MgMn4O8 in F-43m
functional: DFT (LDA)
magnetic moment: 0.8 μB per atom

Al2InN6Sc3 in Cm, monoclinic, +1.5% (001) biaxial strain
functional: HSEsol
computed E_gap: 2.3 eV

HfSSe in R3m, rhombohedral, uniaxial strain ∥ [1-100]: +1.2%
functional: DFT (LDA)
remark: doubtful: the gap is so narrow that the bands may be crossed or inverted
computed E_gap: 0.1 eV

AsFe3P2Rh3 in Pm, monoclinic
functional: MACE-MPA-0 (machine-learned potential)
polycrystalline shear modulus in the Voigt-Reuss-Hill approximation: 61.34 GPa
VRH-averaged elastic modulus E: 165.9 GPa

Ge3Hf5 in P63/mcm, hexagonal, -1% (10-10) biaxial strain
functional: DFT-PBE
computed E_gap: 0.0 eV
measured: unstrained Ge3Hf5 (P63/mcm): band gap = 0 eV (metallic, no gap)

O1-nickel dioxide in P-3m1, trigonal
functional: DFT (LDA)
atomic volume: 9 Å3/atom

mercury thiogallate in C2, monoclinic
functional: DFT-r2SCAN
computed E_gap: 2.1 eV
measured: HgGa2S4 (I-4): band gap = 2.79 eV (300 K, data interpreted as indirect gap, unpolarized, optical measurements)

GaAl2N3 in P3m1
functional: DFT-PBEsol
a-axis lattice constant: 3.124 Å
unit-cell parameter c: 7.650 Å
ρ: 4.256 g/cm^3
mean nearest-neighbor separation: 1.901 Å
shortest N–X distance (X in the first shell): 1.887 Å
largest N–ligand distance in the first coordination shell: 1.955 Å